- amorphous SiO2 with 4.1 OH per nm², butylamine adsorbed, 1.45 nm² cell: r²SCAN+rVV10 (remark: not checked against measurements; one patch of a glass that a learned potential made; the slab has a lower form) energy of molecular adsorption, with negative values meaning bound -1.31 eV